Calculated properties

Compound	Symmetry	Case	Functional	Remark	Result
monoclinic AlCo	C2/m, No. 12	-	DFT-LDA	-	electronic DOS in a window of about ±0.2 eV centered on the Fermi energy 0.880 states/eV per atom; average band velocity magnitude at E_F 2.310 10⁵ m/s; spin polarization near the Fermi level -23.71 %; maximum spin magnetic moment on a single atom 0.340 μ_B
orthorhombic GeSiTi	F222, No. 22	(110) face, thickness t = 8.4 Å	DFT (PBEsol)	-	electronic DOS in a window of about ±0.2 eV centered on the Fermi energy 0.582 states/eV per atom
CoAl2	I4/mmm	(001) surface, 8.3 Å film	DFT (PBE)	-	electronic DOS in a window of about ±0.2 eV centered on the Fermi energy 1.094 states/eV per atom
alpha-Ta	-	(001) face, thickness t = 11.5 Å	DFT (r2SCAN)	-	electronic DOS in a window of about ±0.2 eV centered on the Fermi energy 0.921 states/eV per atom
B32 NaTl	-	(001) face, thickness t = 13.4 Å	DFT (PBE)	doubtful	electronic DOS in a window of about ±0.2 eV centered on the Fermi energy 0.572 states/eV per atom
orthorhombic MoSi6TaW	Fmm2, No. 42	(100) face, thickness t = 9.1 Å	DFT (PBEsol)	-	electronic DOS in a window of about ±0.2 eV centered on the Fermi energy 0.586 states/eV per atom
tetragonal Sb2Ti	I4/mcm, No. 140	(101) face, thickness t = 11.0 Å	DFT (PBE)	-	electronic DOS in a window of about ±0.2 eV centered on the Fermi energy 0.664 states/eV per atom
rhombohedral Sb	-	-	DFT (PBE)	doubtful	electronic DOS in a window of about ±0.2 eV centered on the Fermi energy 0.064 states/eV per atom
hexagonal NbSi2	-	(0001) face, thickness t = 6.6 Å	DFT-LDA	-	electronic DOS in a window of about ±0.2 eV centered on the Fermi energy 0.911 states/eV per atom
Al3Li	-	film with its surfaces parallel to the (111) planes, thickness of about 12 Å, with substitution of the outermost Al by Ga	DFT (PBEsol)	doubtful	electronic DOS in a window of about ±0.2 eV centered on the Fermi energy 0.358 states/eV per atom
SrAlGe	-	(11-20) film, about 11 Å thick (on the ordered crystal's own axes)	DFT (PBEsol)	-	electronic DOS in a window of about ±0.2 eV centered on the Fermi energy 0.452 states/eV per atom
PtSiV	-	film with its surfaces parallel to the (110) planes, slab thickness of about 8 Å, indexed in the ordered cell, Si atoms nearest the surface replaced with Nb	DFT (PBEsol)	-	electronic DOS in a window of about ±0.2 eV centered on the Fermi energy 1.087 states/eV per atom; spin polarization near the Fermi level -9.29 %; maximum spin magnetic moment on a single atom 1.404 μ_B